Compound & Symmetry & Functional & Volume [A^3/atom] \\
\hline
Co₃In₄Ga₃ & Im3̄m, cubic & r2SCAN & 18 \\